Calculated properties

compound; space group; functional; m_e* [m₀]
In2Ga4Te3S3; Cm; DFT-LDA; 0.21